DFT results

r2SCAN+U+rVV10 predicts that ScMo2O6 [P-1, triclinic] has a theoretical band gap of 0.58 eV.
HSE06 gives TaVI6 [R3, rhombohedral] a theoretical band gap of 1.07 eV.